According to HSE, ZnAl3 [C2/m] has a N(E) within ~0.4 eV of EF of 0.333 states/eV per atom. At the HSE level, a neutral W vacancy defect (site 3 of 3) in NbSSe7W3 [Pm] (24-atom supercell) shows a N(E) within ~0.4 eV of EF of 0.255 states/eV per atom. At the HSE level, a neutral Ba vacancy defect in AgBa2Ir3Sn4 [P-4m2] (30-atom supercell) shows a N(E) within ~0.4 eV of EF of 0.547 states/eV per atom. According to rev-vdW-DF2, Fe substituting for Sn in Mn2CoSn [F-43m] (12.5% Fe) (remark: doubtful) has a N(E) within ~0.4 eV of EF of 0.893 states/eV per atom, a spin polarization around the Fermi energy of 41.07 %, a net magnetic moment of the simulation cell (spin only) of 28.24 μB and a largest local magnetic moment (spin contribution) of 3.282 μB. At the r²SCAN level, neutral N at an interstitial site in AlB4Cr2V [Pmmm] (32-atom supercell) shows a N(E) within ~0.4 eV of EF of 0.332 states/eV per atom. According to r²SCAN, substitutional As on the P site (site 1 of 3) in P3W2 [C2/m] (1 out of 18) has a N(E) within ~0.4 eV of EF of 0.328 states/eV per atom. At the r²SCAN level, AuSb2U [P4/nmm] shows a N(E) within ~0.4 eV of EF of 0.780 states/eV per atom and a largest local magnetic moment (spin contribution) of 2.422 μB. According to HSEsol, substitutional Al on the Ni site in AgNi2Zr2 [P4/mbm] (1 out of 12) has a N(E) within ~0.4 eV of EF of 0.587 states/eV per atom. According to OFR2, C49-titanium disilicide has a N(E) within ~0.4 eV of EF of 0.283 states/eV per atom. According to rVV10, substitutional La on the Ta site in 2H-tantalum disulfide (1 out of 8) has a N(E) within ~0.4 eV of EF of 0.551 states/eV per atom. At the LDA (VWN) level, AlC4Nb2Ti [P-1] shows a N(E) within ~0.4 eV of EF of 0.229 states/eV per atom. At the GGA-PBEsol level, a neutral Al vacancy defect (site 3 of 3) in Al4Ca2Pd3Pt [P-4m2] (30-atom supercell) shows a N(E) within ~0.4 eV of EF of 0.450 states/eV per atom. According to r²SCAN, a neutral Ru-on-Al antisite (site 3 of 6) in WRuCu2Al6 [Amm2] (30-atom cell) has a N(E) within ~0.4 eV of EF of 0.399 states/eV per atom. According to r2SCAN+rVV10, substitutional Fe on the Cu site in Au3Cu2 [I4/mmm] (1 out of 10) has a N(E) within ~0.4 eV of EF of 0.347 states/eV per atom, a spin polarization around the Fermi energy of -23.41 %, a net magnetic moment of the simulation cell (spin only) of 3.34 μB and a largest local magnetic moment (spin contribution) of 3.316 μB. At the r2SCAN+SOC level, substitutional Ga on the Ta site (6-fold site) in tantalum nitride [P-62m] (1 out of 18) shows a N(E) within ~0.4 eV of EF of 0.131 states/eV per atom. At the vdW-DF3-opt2 level, Al5W [P6322] shows a N(E) within ~0.4 eV of EF of 0.195 states/eV per atom. According to HSE, ZnGeAs2 [P-4m2] has a N(E) within ~0.4 eV of EF of 0.023 states/eV per atom. According to HSE, AsGeSc4Te2 [P2/m] has a N(E) within ~0.4 eV of EF of 0.278 states/eV per atom. At the mBEEF level, Nb3Si2Ti [Fmm2] shows a N(E) within ~0.4 eV of EF of 0.653 states/eV per atom and a Ti2Si–Nb2Si mixing energy (I4/mcm endmembers as reference) of -12.17 meV atom⁻¹. At the r²SCAN level, a neutral Sc-on-Y antisite defect in ScSe2Y [P-3m1] (36-atom supercell) shows a N(E) within ~0.4 eV of EF of 0.616 states/eV per atom. According to OFR2, a neutral K vacancy in K2HfTaO6 [Fm-3m] (40-atom cell) has a N(E) within ~0.4 eV of EF of 0.559 states/eV per atom. At the HSE level, AgInS4Sb [Imma] shows a N(E) within ~0.4 eV of EF of 0.285 states/eV per atom. At the HSE level, substitutional Ru on the Ni site in delta-Al3Ni2 (1 out of 12) shows a N(E) within ~0.4 eV of EF of 0.246 states/eV per atom. At the AM05 level, substitutional Se on the As site in silver arsenate [P-43n] (1 out of 4) shows a N(E) within ~0.4 eV of EF of 0.051 states/eV per atom. At the GGA-PBEsol level, a neutral Sc vacancy defect in As5Sc4Ti [I4/m] (40-atom supercell) shows a N(E) within ~0.4 eV of EF of 0.272 states/eV per atom. According to mTASK, neutral interstitial Se in Ba3MgSe8Y3 [R-3m] (30-atom supercell) has a N(E) within ~0.4 eV of EF of 0.235 states/eV per atom. According to HSE, a neutral B vacancy defect in B4MnTa [P6/mmm] (48-atom supercell) has a N(E) within ~0.4 eV of EF of 0.186 states/eV per atom, a spin polarization around the Fermi energy of 10.60 % and a largest local magnetic moment (spin contribution) of 3.591 μB. At the r2SCAN+rVV10 level, substitutional Cd on the Ag site in B11 AgTi (1 out of 16) shows a N(E) within ~0.4 eV of EF of 0.536 states/eV per atom. According to BEEF-vdW, substitutional Sb on the S site (site 4 of 4) in S4Sn3Te4V [P3m1] (1 out of 12) (remark: doubtful: the cells may differ in a second way, such as a distortion that only some of them made, so their differences needn't come from the stated change) has a N(E) within ~0.4 eV of EF of 0.636 states/eV per atom, a spin polarization around the Fermi energy of 21.47 %, a net magnetic moment of the simulation cell (spin only) of 3.794 μB and a largest local magnetic moment (spin contribution) of 1.475 μB. According to r2SCAN+SOC, IrTi [Cmcm] has a N(E) within ~0.4 eV of EF of 0.706 states/eV per atom. According to r2SCAN+rVV10, substitutional Pt on the Cu site in Cu2LaZn2 [I4/mmm] (1 out of 10) has a N(E) within ~0.4 eV of EF of 0.584 states/eV per atom. At the GGA-PBEsol level, neutral O at an interstitial site in Ba6Ga5N [R-3c] (24-atom supercell) (remark: doubtful: the average over energy may be far from the value at the Fermi level itself, and can even change the other way) shows a N(E) within ~0.4 eV of EF of 0.382 states/eV per atom.